| Crystal | Space group | Case | Method | Remark | Result |
|---|---|---|---|---|---|
| the gas-phase dissociative electron attachment e⁻ + SnH(NH2) → SnH + NH2⁻ | - | - | PBE0-D3(BJ)//ωB97X-D3(BJ) | not checked against measurements | thermochemical reaction threshold ΔE(0 K) 2.57 eV |
| hydroxylated α-cristobalite SiO₂(101) (single silanols, 4.9 OH/nm²) | - | N atom (in a molecule with no bond to the surface; bonded to 2 C and Sn; accepting an H bond from O; one of 3 alike) of intact adsorbed Sn(NMe2)4, surface coverage 0.61 nm⁻² | r2SCAN+rVV10 | - | internuclear distance of the nitrogen-carbon bond 1.47 Å; internuclear distance of the nitrogen-tin bond 2.07 Å; acceptor···H separation in the H bond accepted from O–H 1.68 Å; height z (z = 0 at the top heavy atom of the adsorbate-free surface) 1.9 Å |
| Al atom dissolved interstitially in amorphous WO₃ | - | charge +3, Fermi level at the gap centre, ⟨lowest-energy site⟩ averaged over the simulation cells | DD-PBE0 on r2SCAN geometries | not checked against measurements; a learned potential made the glass | formation energy with μ_Al set to the energy of an isolated Al atom -12.87 eV |
| isolated neutral Li–Ni diatomic system | - | lowest-energy state found, μ > 0 for Ni(δ+) polarity | scalar-relativistic r2SCAN | - | permanent dipole moment (PDM) at R = 0.7 Å -2.59 D; permanent dipole moment (PDM) at R = 0.8 Å -2.87 D; permanent dipole moment (PDM) at R = 0.9 Å -2.90 D; permanent dipole moment (PDM) at R = 1 Å -2.78 D; permanent dipole moment (PDM) at R = 1.1 Å -2.62 D; permanent dipole moment (PDM) at R = 1.2 Å -2.49 D |
| SiH4 adsorbed on Si0.5Ge0.5(100)-(2×1), with one Cl on each dimer atom | - | coverage 0.82 per nm², intact | ωB97M-V//r2SCAN+rVV10 | not checked against measurements; one random arrangement of the alloy | E_ads (negative for stable adsorption) -0.16 eV |
| elementary step AlClI* + * → AlI* + Cl* on θ-CuAl₂(001) with Al termination | - | - | harmonic transition-state theory on optB88-vdW//rev-vdW-DF2 | the same calculation in rev-vdW-DF2 missed its lab check on barriers | log10 of the rate constant of the forward reaction in s⁻¹ at 200 °C 8.3; log10 of the rate constant of the forward reaction in s⁻¹ at 300 °C 9.1; log10 of the rate constant of the forward reaction in s⁻¹ at 400 °C 9.6; 300 °C reverse rate constant per site at unit coverages, log10(k/s⁻¹) 10.5 |
| polar orthorhombic (Pca21) Hf0.5Zr0.5O2 with Y on 6.25% of the cation sites, Gd on 6.25% of the cation sites and compensating vacancies on 3.12% of the O sites | - | stress-free, one quasi-random Hf14Zr14Y2Gd2O62 cell, single domain, axis 1 the long one and 3 along the polarization as counted from fluorite | GGA-PBEsol | not checked against measurements | e33 piezoelectric coefficient -0.66 C/m2; e31 piezoelectric coefficient 0.13 C/m2; e32 piezoelectric coefficient -1.07 C/m2; e15 piezoelectric coefficient 0.24 C/m2; e24 piezoelectric coefficient 0.76 C/m2 |
| WC | No. 187 | freestanding 0.6-nm-diameter nanowire oriented along the [21̄1̄0] direction, 8 atoms per unit cell, composition W₄C₄, T = 300 K, transport along the wire axis | PBEsol on rescaled r2SCAN geometries | not checked against measurements | ballistic Landauer conductance at μ − EF = -0.2 eV 3.56 G₀; ballistic Landauer conductance at μ − EF = -0.1 eV 5.03 G₀; ballistic Landauer conductance at μ − EF = +0.1 eV 2.79 G₀; ballistic Landauer conductance at μ − EF = +0.2 eV 3.84 G₀ |
| perovskite SrTiO3 with 1 Hf for Ti in 4 formula units | - | (001) film at -2% biaxial strain, space group P4, pseudocubic axes a ≤ b, single domain at 0 K and fixed strain | GGA-PBEsol | the same calculation in r2SCAN+rVV10 missed its lab check; for one orientation of the dopants; the cell is polar, so this may be a frozen ferroelectric's response; omits the quantum motion that keeps real SrTiO3 non-polar | large-signal out-of-plane permittivity over ±1 MV/cm 41.3; out-of-plane induced polarization at 1 MV/cm (stiffer sense) 3.43 μC/cm²; out-of-plane Wst at 1 MV/cm (stiffer field polarity) 1.68 J/cm³ |
| surface reaction CH₃NC(CH₂)NCH₂_ads → CH₃NCCH₂_ads + CH₂N_ads on NiSi₂(111), Si termination | - | - | rev-vdW-DF2 | - | r(N···C) of the scissile bond in the transition structure 1.93 Å; imaginary frequency of the transition state (magnitude, rigid slab) 284 1/cm; net QTAIM charge on the adsorbate in the transition state -1.81 e; ZPE correction to the forward barrier -0.08 eV |
| amorphous InGaZnO4 (cooled at 270 K/ps) | - | O atom (bonded to 1 In and 2 Ga; to 2 In and 2 Ga without the defect; 3.89 Å from the defect) at an O vacancy holding one H (charge +1; as H on metal; the missing O was bonded to 1 In, 1 Ga and 2 Zn; nearest metals Ga at 1.9 Å, Zn at 2.4 Å, Zn at 2.5 Å, In at 2.8 Å and Ga at 3.3 Å) | r²SCAN | such values missed their lab check; a learned potential made the glass | ¹⁷O QCC (C_Q) 4.64 MHz; asymmetry ηQ of the quadrupole coupling tensor 0.23 |
| gaseous Cr(PF3)2⁺ | - | sextet, cation of: bis(trifluorophosphine)chromium | ωB97X-D3(BJ) | - | net Hirshfeld charge on the Cr atom 0.42 e; Hirshfeld charge on each trifluorophosphine ligand 0.29 e; Hirshfeld spin density on Cr 4.75; Hirshfeld spin population on each trifluorophosphine ligand 0.12 |
| an O vacancy in amorphous In-Zn oxide (In:Zn = 1:3) | - | Fermi level at the conduction band minimum, against ½O2 | HSE06 (relaxed in HSE06) | a learned potential made the glass; not checked against measurements | σ of the defect formation energy E^f over all sampled sites for q = +2 0.63 eV |
| Hf₂Si | No. 140 | - | r2SCAN+SOC | not checked against measurements | G/A (ballistic) across (001) 0.491 ×10¹⁵ S/m²; G/A (ballistic) across (100) 0.269 ×10¹⁵ S/m²; G/A (ballistic) across (110) 0.265 ×10¹⁵ S/m²; G/A (ballistic) across (101) 0.434 ×10¹⁵ S/m²; G/A (ballistic) across (111) 0.397 ×10¹⁵ S/m²; direction-averaged specific Sharvin conductance 0.361 ×10¹⁵ S/m² |
| SiC | No. 186 | B_C at the Si-core 90° Shockley partial in the basal plane, 4H polytype, Burgers vector 1/3⟨1-100⟩, line along ⟨11-20⟩, glide plane (0001), core structure: glide set, with the single-period reconstruction, one defect per 12.3 Å of line | HSE06 on r2SCAN geometries | the same calculation in r2SCAN missed its lab check in Si | defect–dislocation interaction energy at defect charge q = -1, with attraction counted as positive 0.97 eV; defect–dislocation interaction energy at defect charge q = +1, with attraction counted as positive 3.46 eV; defect–dislocation interaction energy at defect charge q = 0, with attraction counted as positive 1.87 eV |
| β-Si₃N₄ | No. 176 | substitutional As on the N site, 3-coordinate N site, mean N–Si bond length 1.74 Å, spin-only moments 0 μB (charge -2) and 1 μB (charge -3) | HISS | it has rearranged away from the named sites; one charge is never the lowest (negative U); this method missed its lab check | trap level Et − Ev (2−/3−) 6.08 eV; trap depth Ec − Et (2−/3−) 0.54 eV |